First-principles data

Crystal	Space group	Method	me* in the ab plane [m_0]
Rb2U3PuO12	R-3m, #166	r2SCAN	15